rev-vdW-DF2//r2SCAN+rVV10 predicts that the reaction 1/2 F2(g) → F(surface) on TaN(100) slab (cubic polymorph), initially bare, with F surface coverage of 2.6 atoms per square nanometre (lateral cell area of 0.77 nm²) (remark: not checked against measurements; the starting surface has a lower form) has a mean energy of reaction for building up this coverage from zero of -4.58 eV and a mean reaction energy between 1.3 nm⁻² and this coverage of -4.56 eV.

RPBE//r2SCAN+rVV10 predicts that the reaction F(g) → F(surface) on F/GaAs(110) with 11.8 F atoms nm⁻² adsorbed on the originally clean surface (lateral cell area of 1.35 nm²) (remark: r2SCAN+rVV10 missed its lab check on metals; a rebuilt layer, which a real surface needn't reach) has a mean energy of reaction for building up this coverage from zero of -4.02 eV.

r2SCAN+rVV10 predicts that the reaction N(surface) + O2(g) → 2 O(surface) + 1/2 N2(g) on initially bare ZrN(100), after replacing 2.4 N per nm² by 2 O each (lateral cell area of 0.84 nm²) (remark: not checked against measurements; a rebuilt layer, which a real surface needn't reach) has a mean energy of reaction for building up this coverage from zero of -6.10 eV.

HSE06//r2SCAN+rVV10 gives the reaction 1/2 O2(g) → O(surface) on H-terminated Ge(111) (one H per top Ge) with 2.4 O per nm² adsorbed (lateral cell area of 1.25 nm²) (remark: r2SCAN+rVV10 missed its lab check on metals) a mean energy of reaction for building up this coverage from zero of -2.50 eV and a mean reaction energy between 1.6 nm⁻² and this coverage of -2.54 eV.

RPBE//r2SCAN+rVV10 predicts that the reaction H(surface) + HI(g) → I(surface) + H2(g) on H-terminated 4H-SiC(000-1) (one H per top C) with 12.2 H per nm² replaced by I (lateral cell area of 0.98 nm²) (remark: r2SCAN+rVV10 missed its lab check on metals; a rebuilt layer, which a real surface needn't reach; on the hexagonally stacked one of this polytype's two terraces) has a mean energy of reaction for building up this coverage from zero of 1.84 eV and a mean reaction energy between 9.2 nm⁻² and this coverage of 0.72 eV.

rev-vdW-DF2//r2SCAN+rVV10 gives the reaction F(g) → F(surface) on clean Cu(100) surface after uptake of 11.8 F atoms/nm² (lateral cell area of 1.01 nm²) (remark: r2SCAN+rVV10 missed its lab check; a rebuilt layer, which a real surface needn't reach) a mean energy of reaction for building up this coverage from zero of -3.92 eV.

RPBE//r2SCAN+rVV10 predicts that the reaction H(g) → H(surface) on rearranged form of bare β-Si3N4(0001), after adsorbing 5.3 H per nm² (1.50 nm² cell) (remark: not checked against measurements; a rebuilt layer, which a real surface needn't reach; its edge-sharing tetrahedra may be unusually reactive) has a mean energy of reaction for building up this coverage from zero of -3.41 eV.

r2SCAN+rVV10 predicts that the reaction O(surface) + Cl2(g) → 2 Cl(surface) + 1/2 O2(g) on bare tetragonal SrTiO<sub>3</sub>(001), TiO<sub>2</sub>-ended, after 0.8 O per nm² were each replaced by 2 Cl (lateral cell area of 1.21 nm²) (remark: not checked against measurements) has a mean energy of reaction for building up this coverage from zero of -1.54 eV.

r2SCAN+rVV10 predicts that the reaction F(g) → F(surface) on clean W(100) surface after uptake of 20.0 F atoms/nm² (lateral cell area of 0.80 nm²) (remark: this method missed its lab check; a rebuilt layer, which a real surface needn't reach; r2SCAN+rVV10's magnetism here may be an artefact) has a mean energy of reaction for building up this coverage from zero of -4.96 eV.

r2SCAN+rVV10 predicts that the reaction F(g) → F(surface) on rearranged form of bare C54-TiSi2(001), after adsorbing 0.6 F per nm² (1.57 nm² cell) (remark: not checked against measurements; a rebuilt layer, which a real surface needn't reach) has a mean energy of reaction for building up this coverage from zero of -5.64 eV.

r2SCAN+rVV10 gives the reaction 1/2 Br2(g) → Br(surface) on clean Mo(100) surface after uptake of 1.3 Br atoms/nm² (lateral cell area of 0.79 nm²) (remark: this method missed its lab check; a rebuilt layer, which a real surface needn't reach; r2SCAN+rVV10's magnetism here may be an artefact) a mean energy of reaction for building up this coverage from zero of -3.26 eV.

r2SCAN+rVV10 gives the reaction 1/2 Cl2(g) → Cl(surface) on initially bare Ir(100), after adsorbing 6.8 Cl per nm² (1.18 nm² cell) (remark: this method missed its lab check) a mean energy of reaction for building up this coverage from zero of -2.31 eV and a mean reaction energy between 3.4 nm⁻² and this coverage of -2.27 eV.